{"compound": "Li3Ga", "space_group": "Fm-3m", "system": "-3.6% biaxial strain in the (110) plane", "method": "HSEsol", "electronic DOS in a window of about ±0.2 eV centered on the Fermi energy [states/eV per atom]": 0.320, "average band velocity magnitude at E_F [10⁵ m/s]": 9.745, "E(ε) − E(0) [meV per atom]": 9.273, "average in-plane normal stress (+ tensile, − compressive) [GPa]": -3.096}
{"compound": "Ni2B", "space_group": "I4/mcm", "system": "-1.2% uniaxial strain along [001]", "method": "rev-vdW-DF2", "electronic DOS in a window of about ±0.2 eV centered on the Fermi energy [states/eV per atom]": 0.621}